r2SCAN+rVV10 predicts that an S atom (in HNiS; bonded to H and Ni; accepting an H bond from O) of the adsorbed product of the step O-Ni(C5H5)* + H2S → O-Ni(SH)* + CpH (earlier: NiCp2 binds at O-H and loses Cp as CpH) on α-cristobalite SiO2(101) with 4.9 single silanols per nm² (coverage 0.61 per nm²) (remark: the product may have lower forms) has a bond length S-H of 1.34 Å, a bond length S-Ni of 2.13 Å, a hydrogen-bond length from H to its acceptor (accepted from O) of 2.32 Å and a height above the adsorbate-free surface's top heavy atom of 2.2 Å.

r2SCAN+rVV10 predicts that an S atom (bonded to 2 H, and to Cu of the surface) of intact adsorbed H2S on Cu(100) (clean surface) (adsorption density 0.99 nm⁻²) has a bond length S-H of 1.35 Å, a bond length S-Cu (to the surface) of 2.34 Å and a height above the adsorbate-free surface's top heavy atom of 2.5 Å.